Simulation summary

According to transition-state theory on ωB97M-V//r²SCAN+rVV10, the reaction O-H* + Ru(EtCp)(dmpd) → O-Ru(EtCp)* + Hdmpd (Ru(EtCp)(dmpd) = (2,4-dimethylpentadienyl)(ethylcyclopentadienyl)ruthenium) at a full inhibitor layer of bis(dimethylamino)dimethylsilane (bound by SiMe2(NMe2)2 + H* → SiC4H12N* + C2H7N; 2.1 per nm²) on a-SiO2 with an OH site density of 4.1 sites/nm² (supercell area 1.45 nm², p_gas = 10 Pa) (remark: not checked against measurements; one patch of a glass that a learned potential made; the slab has a lower form; with estimated vibrations) has a log10 of the net rate per site in s⁻¹, ignoring competing reactions (150 °C) of -12.7, a log10 of the net rate per site in s⁻¹, ignoring competing reactions (250 °C) of -9.3 and a log10 of the net rate per site in s⁻¹, ignoring competing reactions (350 °C) of -7.0.
At the transition-state theory on optB88-vdW//r²SCAN+rVV10 level, the reaction HfCpCl3 → C5H4Cl3Hf* + H* (by C-H scission; HfCpCl3 = trichloro(cyclopentadienyl)hafnium) on bare Ru(0001) (1.01 nm² cell, gas at 10 Pa) (remark: r2SCAN+rVV10 missed its lab check on sticking probabilities; assumes that the H is carried off; the adsorbed molecule has a nearly broken bond) shows a log10 of the net rate per site in s⁻¹, ignoring competing reactions (150 °C) of 0.4, a log10 of the net rate per site in s⁻¹, ignoring competing reactions (250 °C) of 2.8, a log10 of the net rate per site in s⁻¹, ignoring competing reactions (350 °C) of 3.9 and a log10 of the net rate per site in s⁻¹, ignoring competing reactions (450 °C) of 4.0.
According to transition-state theory on HSE06-D3(BJ)//r²SCAN+rVV10, the reaction Mo(CO)6 → Mo(CO)5* + CO at a full inhibitor layer of trichloro(propyl)silane (bound by Si(nPr)Cl3 + H* → SiC3H7Cl2* + HCl; 2.7 per nm²) on a-Al2O3 with an OH site density of 7.2 sites/nm² (supercell area 1.11 nm², p_gas = 10 Pa) (remark: not checked against measurements; a higher saddle may lie on the way; one patch of a glass that a learned potential made; the slab has a lower form; with estimated vibrations) has a log10 of the net rate per site in s⁻¹, ignoring competing reactions (150 °C) of -36.4, a log10 of the net rate per site in s⁻¹, ignoring competing reactions (250 °C) of -29.5 and a log10 of the net rate per site in s⁻¹, ignoring competing reactions (350 °C) of -24.8.
According to transition-state theory on HSE06-D3(BJ)//r²SCAN+rVV10, the reaction aniline → NHPh* + H* (by N-H scission, opening one of the surface's Si-N bonds) on amorphous Si3N4 bearing 4.3 fluorine atoms and 4.3 NH groups per square nanometer (supercell area 1.16 nm², p_gas = 10 Pa) (remark: r2SCAN+rVV10 missed its lab check on sticking probabilities; its edge-sharing tetrahedra may be unusually reactive; one patch of a glass that a learned potential made; the product can fall back, so it assumes a further step that takes 1 s; the slab has a lower form) has a log10 of the net rate per site in s⁻¹, ignoring competing reactions (150 °C) of -4.3, a log10 of the net rate per site in s⁻¹, ignoring competing reactions (250 °C) of -3.7, a log10 of the net rate per site in s⁻¹, ignoring competing reactions (350 °C) of -4.1 and a log10 of the net rate per site in s⁻¹, ignoring competing reactions (450 °C) of -5.3.
At the transition-state theory on rev-vdW-DF2//r²SCAN+rVV10 level, the reaction O-H* + Hf(NMe2)4 → O-Hf(NMe2)3* + HNMe2 (Hf(NMe2)4 = tetrakis(dimethylamido)hafnium) at a full inhibitor layer of hexamethyldisilazane (bound by SiMe3(NHSiMe3) + H* → SiC3H9* + SiC3H11N; 2.5 per nm²) on a-HfO2 with an OH site density of 6.7 sites/nm² (supercell area 1.19 nm², p_gas = 10 Pa) (remark: not checked against measurements; a surface atom is drawn up, over an unknown barrier; one patch of a glass that a learned potential made; the top may be a constrained point on the way into the layer; with estimated vibrations) shows a log10 of the net rate per site in s⁻¹, ignoring competing reactions (150 °C) of -16.3, a log10 of the net rate per site in s⁻¹, ignoring competing reactions (250 °C) of -14.2 and a log10 of the net rate per site in s⁻¹, ignoring competing reactions (350 °C) of -12.8.
At the transition-state theory on optB88-vdW//r²SCAN+rVV10 level, the reaction [C4H7O]* + Hf(NMe2)4 → NMe2* + [C4H7O]Hf(NMe2)3* (Hf(NMe2)4 = tetrakis(dimethylamido)hafnium) at a full inhibitor layer of butanal (bound by butanal → C4H7O* + ½ H2; 4.0 per nm²), less one molecule per cell, on bare W(110) surface (supercell area 1.48 nm², p_gas = 10 Pa) (remark: not checked against measurements; the product can fall back, so it assumes a further step that takes 1 s; with estimated vibrations) shows a log10 of the net rate per site in s⁻¹, ignoring competing reactions (150 °C) of -10.4, a log10 of the net rate per site in s⁻¹, ignoring competing reactions (250 °C) of -10.3 and a log10 of the net rate per site in s⁻¹, ignoring competing reactions (350 °C) of -11.7.